Simulation summary

compound, space group, method, ΔH_f [eV/atom]
monoclinic IrSnTe4, C2/m, PET-MAD-S 1.6 (machine-learned potential), -0.3